{"formula": "(NO2)2Zr4(NO3)(PO4)2F11", "sg": "P1, #1", "xc": "DFT (r2SCAN)", "E_f [eV per atom]": -2.46}
{"formula": "CaMgGe2", "sg": "C2/m", "xc": "DFT (r2SCAN)", "E_f [eV per atom]": -0.38}
{"formula": "Fe2SBr2", "sg": "Cm, #8", "xc": "r²SCAN+rVV10", "E_f [eV per atom]": -0.63}
{"formula": "Lu2In3P5", "sg": "Pm, #6", "case": "no spin", "xc": "r²SCAN+rVV10", "E_f [eV per atom]": -0.85}